Simulation summary

compound & space group & functional & mean atomic volume [Å^3/atom] \\
\hline
CaAuZn3 & I4mm & r2SCAN+SOC & 19.2 \\
thallium bismuth telluride & R3m, No. 160 & r²SCAN & 36.2 \\
Y$_{3}$Ag$_{2}$Al & P-3m1, No. 164 & PET-OMAD-S (machine-learned potential) & 23.0 \\
Cd$_{5}$ZnSe$_{4}$Te$_{2}$ & P3m1, No. 156 & r2SCAN+rVV10 & 29.4 \\
Pb$_{5}$S$_{2}$SeTe$_{2}$ & C2/m, No. 12 & MACE-MPA-0 (machine-learned potential) & 31.1 \\
silver bismuth tungstate & I-4, No. 82 & r²SCAN & 13.5 \\
SiGe$_{4}$C & P3m1, No. 156 & r²SCAN & 18.7 \\
Pt2Cu2AsPS4 & Cm & r2SCAN+SOC & 17.0 \\